Computed values

- gamma-GeTe (Pnma, orthorhombic): r2SCAN+rVV10 relative energy (rocksalt phase = 0) -7.55 meV atom⁻¹
- wurtzite AlSb, wurtzite-type initial configuration: PBEsol relative energy (rocksalt phase = 0) -148.6 meV atom⁻¹
- zinc-blende TiC (F-43m): PBEsol (remark: doubtful: it includes the strain energy of another functional's geometry) relative energy (rocksalt phase = 0) 779.6 meV atom⁻¹
- B3 ZrC: PET-OMat-S (machine-learned potential) relative energy (rocksalt phase = 0) 617.2 meV atom⁻¹
- B4 MgO: PBEsol relative energy (rocksalt phase = 0) 118.5 meV atom⁻¹
- LiCl (Pm3̄m, cubic): PBE+D3 relative energy (rocksalt phase = 0) 286.7 meV atom⁻¹
- WC-type NbN (P-6m2): PET-OMat-S (machine-learned potential) relative energy (rocksalt phase = 0) -244.8 meV atom⁻¹
- NaF (F-43m): optB88-vdW relative energy (rocksalt phase = 0) 135.8 meV atom⁻¹